DFT results

At the r2SCAN+rVV10 level, VSTe [P2/m] shows an average distance from the V site to its first coordination shell of 2.370 Å.

At the DFT (r2SCAN) level, VWO₅ [Cm] shows an average distance from the V site to its first coordination shell of 1.620 Å.